Simulation summary

With optB88-vdW//r²SCAN+rVV10, we obtain for the reaction O-[C3H9Si]* + Ru(acac)3 → O-Ru(acac)2* + [C3H9Si]acac (Ru(acac)3 = tris(acetylacetonato)ruthenium) at a full inhibitor layer of (dimethylamino)trimethylsilane (bound by SiMe3(NMe2) + H* → SiC3H9* + C2H7N; 2.8 per nm²) on a-SiO<sub>2</sub> (4.1 OH/nm²) (lateral cell area: 1.45 nm²) (remark: not checked against measurements; from a constrained structure, not a true saddle; one patch of a glass that a learned potential made; the slab has a lower form) an E<sub>TS</sub> relative to the separated reactants of 2.88 eV.